| Formula | Symmetry | System | Theory | Remark | Result |
|---|---|---|---|---|---|
| α-AlF3 (01-12) surface with one additional AlF3 unit on it | - | ligand transfer F* + Sn(acac)2 → acac* + SnF(acac), which hands acac to the added Al atom (originally bonded to 5 F), 1.92 nm² cell | RPBE//r2SCAN+rVV10 | r2SCAN+rVV10 missed its lab check on barriers; a barrierless path may exist; a lower path may exist | activation barrier (from the adsorbed state) 0.33 eV; transition-state energy (relative to the separated reactants) 0.91 eV; reverse barrier (from the adsorbed products) 1.96 eV |
| Mg_Si in RhSi(011) (MnP type, Si termination, depth 2.6 Å) | - | axes b < a < c | r2SCAN+rVV10 on rescaled rev-vdW-DF2 geometries | the same calculation in rev-vdW-DF2 missed its lab check on pure metals | substitution energy (Mg taken from solid Mg, Si returned to solid Si) 1.34 eV; segregation energy (from the like site 4.2 Å deep, negative if this site is favored) -0.30 eV |
| a-Al2O3 slab with 7.2 surface OH per nm² | - | reaction [C5H7O2]* + Mo(NtBu)2(NMe2)2 → NMe2* + [C5H7O2]Mo(NtBu)2(NMe2) (Mo(NtBu)2(NMe2)2 = bis(tert-butylimido)bis(dimethylamido)molybdenum) at a full inhibitor layer of acetylacetone (enol) (bound by Hacac + OH* → C5H7O2* + H2O; 3.6 per nm²), 1.11 nm² cell | HSE06-D3(BJ)//r2SCAN+rVV10 | not checked against measurements; a lower path may exist; crowded by its periodic images; from a constrained structure, not a true saddle; one patch of a glass that a learned potential made; the slab has a lower form | activation barrier (from the adsorbed state) 6.57 eV |
| tantalum and nitrogen co-doped monoclinic Hf0.5Zr0.5O2 (P21/c) with cation-site and anion-site dopant fractions of 3.12% and 1.56% respectively | - | stress-free, one quasi-random Zr16Hf15TaO63N cell | r2SCAN+rVV10 | not checked against measurements | Hill bulk modulus 188 GPa; Hill shear modulus 99 GPa |
| aqueous oxidation of the Si-H bond of Si(OSiH3)3-H (a cluster model of silicon's native oxide) by H2O2 with HF | - | 3 further explicit waters, etchant at 1 mol/L, its parts already together, multistep oxidation | LC-ωPBE-D3(BJ)/SMD//B3LYP-D4 | this method missed its lab check | Gibbs energy of the reactant complex relative to the separated reactants (25 °C) 34.5 kJ/mol; Gibbs energy of the intermediate relative to the separated reactants (adduct, 25 °C) 82.2 kJ/mol; Gibbs energy of the second transition state relative to the separated reactants (H-O forms, Si-H breaks, O-O breaks and H transfer, 25 °C) 142.8 kJ/mol; Gibbs energy of the product complex relative to the separated reactants (25 °C) -430.5 kJ/mol |
| c-Si | - | Au_i defect, charge 0, spin 1/2, about Td symmetry, nucleus: Si with 4 Si at 2.35 to 2.36 Å, 9.74 Å from the atom with the most spin, mean of 12 alike | DD-PBE0 on HSE06 geometries | this charge is never the stable one; probably depends on the cell's size; the isotropic part lacks core polarization | isotropic ²⁹Si hyperfine coupling a -3.44 MHz; axial ²⁹Si hyperfine coupling b (A∥ = a + 2b) -0.30 MHz |
| non-crystalline In–Ga–Zn oxide with [In]:[Ga]:[Zn] = 2:3:1 | - | O atom (bonded to 1 In, 1 Ga and 1 Zn at 1.80 to 2.10 Å), defect-free, quenched sample 1 | LAK on r2SCAN geometries | such values missed their lab check; a learned potential made the glass | quadrupole coupling C_Q of ¹⁷O 4.75 MHz |
| Si-O bond cleavage in SiH3-OH by H3PO4 in aqueous solution | - | 3 further explicit waters, etchant at 1 mol/L, associative path | LC-ωPBE-D3(BJ)/SMD//B3LYP-D4 | this method missed its lab check; no saddle was found, so a constrained structure stands in for it | Gibbs energy of the second transition state relative to the separated reactants (Si-O breaks, 25 °C) 32.5 kJ/mol |
| zinc-blende GaAs | F-43m | Sn on As's site, charge -1, no free-carrier scattering, 1e20 defects/cm³ | PBEsol (partly with r2SCAN force constants) + T-matrix and Boltzmann transport | the same calculation in r2SCAN missed its lab check on dopants that give free carriers; the defect's scattering is probably a little low | lattice thermal conductivity at 200 K 38.6 W/(m K); lattice thermal conductivity at 400 K 19.7 W/(m K); lattice thermal conductivity at 600 K 13.1 W/(m K) |
| O vacancy occupied by two H in amorphous In-Ga oxide with In:Ga = 1:5 | - | Fermi level at the conduction band minimum, against ½O2 and ½H2 | HSE06 (relaxed in HSE06) | a learned potential made the glass; not checked against measurements | standard deviation over sites of the formation energy (charge +2) 0.54 eV; standard deviation over sites of the formation energy (charge 0) 0.21 eV |
| bare NiSi(010), in the setting Pnma, whose b is the shortest axis | - | Si atom (in ClSi; bonded to Cl, and to Ni and 2 Si of the surface) of reacted SiCl2 (split into ClSi (on Ni and Si) and Cl (on Si)), coverage 0.89 per nm² | r2SCAN on r2SCAN+rVV10 geometries | the thin slab distorts; the surface is metastable, as it has a lower form; other products may be lower | Bader charge of Si (ground state) 0.88 e; Bader charge of Si (with the core hole, counting its charge) -0.11 e; adsorbate's gain of Bader electrons with the core hole (which overstates the charge transfer) 1.77 |
| the reaction Al(Me-amd)(C2H5)* → Al(Me-amd)* + C2H5* on Al/Co-terminated CoAl(110) | - | Me-amd: N,N'-dimethylacetamidinate | harmonic transition-state theory on optB88-vdW//rev-vdW-DF2 | the same calculation in rev-vdW-DF2 missed its lab check on barriers | log10 of the forward rate constant in s⁻¹ (200 °C) 10.2; log10 of the forward rate constant in s⁻¹ (300 °C) 10.8; log10 of the forward rate constant in s⁻¹ (400 °C) 11.2; log10 of the backward rate constant in s⁻¹ (300 °C, per site at unit coverages) 8.8 |